First-principles data

Ac2 Ge1 O6 Zn1 in Fm3̄m by DFT-r2SCAN → highest hole effective mass in any crystal direction 1.17 mₑ, energy separation to the next band at the valence band maximum 0.00 eV, minimum energy separation to the next conduction band for states near the CBM 0.77 eV, smallest energy separation to the next band among states near the valence band maximum 0.00 eV
Ga2 Se1 Te2 in Cc by r²SCAN+rVV10 → highest hole effective mass in any crystal direction 1.57 mₑ, energy separation to the next band at the valence band maximum 0.01 eV, minimum energy separation to the next conduction band for states near the CBM 0.01 eV, smallest energy separation to the next band among states near the valence band maximum 0.00 eV
In2 S1 Se1 in C2 by r²SCAN+rVV10 → highest hole effective mass in any crystal direction 11.85 mₑ, energy separation to the next band at the valence band maximum 0.46 eV, minimum energy separation to the next conduction band for states near the CBM 0.02 eV, smallest energy separation to the next band among states near the valence band maximum 0.24 eV, mean effective mass m* of the heavier charge carrier 0.46 mₑ, e–h directional contrast 20.1
Cd2 Ge3 O8 in C2/m by DFT-r2SCAN → highest hole effective mass in any crystal direction 32.44 mₑ, energy separation to the next band at the valence band maximum 0.37 eV, minimum energy separation to the next conduction band for states near the CBM 3.83 eV, smallest energy separation to the next band among states near the valence band maximum 0.25 eV, abs(Ec↑ − Ec↓) 0.00 eV, magnitude of the exchange splitting of the valence band edge 0.00 eV